Within DFT (PBEsol), cubic SnTiSr$_{2}$O$_{6}$ in Fm$\bar{3}$m, no. 225 (remark: doubtful) is found to have a hole mass (harmonic mean over directions) of 1.091 m_e.

Within r²SCAN+D3(BJ), a two-dimensional crystal of rhombohedral GeCrTe$_{3}$ in R$\bar{3}$, no. 148 (2 layers) is found to have a hole mass (harmonic mean over directions) of 0.238 m_e and a largest spin moment on one atom of 3.317 μB.

orthorhombic TiHfLa$_{2}$O$_{7}$ in Imma, no. 74 was studied in DFT (PBE) (remark: doubtful), where its hole mass (harmonic mean over directions) equals 0.682 m_e.

monoclinic Mg$_{3}$Cs$_{3}$BrCl$_{8}$ in Cm, no. 8 was studied in PBEsol+D3(BJ), where its hole mass (harmonic mean over directions) equals 1.290 m_e and its energy of mixing from CsMgCl3 and CsMgBr3 in the R-3m structure equals 1.087 meV/atom.

Within r²SCAN+D3(BJ), a two-dimensional crystal of MoVTaO$_{8}$ is found to have a hole mass (harmonic mean over directions) of 4.615 m_e and an energy of mixing from V2MoO8 and Ta2MoO8 as such sheets of 6.615 meV/atom.

Within PBE+D3(BJ), monoclinic Ga$_{3}$AlIn$_{4}$S$_{4}$Se$_{4}$ in Pm, no. 6 is found to have a hole mass (harmonic mean over directions) of 0.272 m_e and an energy of mixing from InGaSSe and InAlSSe in the Pm structure of -4.417 meV/atom.

Within PBE+D3(BJ), monoclinic La$_{4}$S$_{5}$O in Cm, no. 8 is found to have a hole mass (harmonic mean over directions) of 0.675 m_e.

A two-dimensional crystal of β-ZrNCl (1 layer) was studied in DFT (r2SCAN), where its hole mass (harmonic mean over directions) equals 2.196 m_e.